Q: What does PBEsol give for IrAl2 (space group P-62m)?
A: The density of states within about 0.2 eV of the Fermi level is 0.243 states/eV per atom, the shear modulus (Hill average) is 80.51 GPa, the Young's modulus (Hill average) is 210.7 GPa, the elastic constant C11 is 331.3 GPa, the elastic constant C12 is 169.3 GPa and the elastic constant C13 is 98.91 GPa.

Task: estimate the r2SCAN+rVV10 result for the (001) surface of TaNi (space group P4/nmm) (11.5 Å film).
Answer: density of states within about 0.2 eV of the Fermi level 0.765 states/eV per atom

Q: What does r2SCAN+rVV10 give for CoCu2 (space group P-6m2)?
A: The density of states within about 0.2 eV of the Fermi level is 0.476 states/eV per atom, the spin polarisation near the Fermi level is -36.66 % and the largest spin moment on one atom is 1.944 μB.

Q: What does vdW-DF-C09 give for a two-dimensional structure of PtNb2Te6 (space group C2/m) (number of layers: 1)?
A: The density of states within about 0.2 eV of the Fermi level is 0.242 states/eV per atom.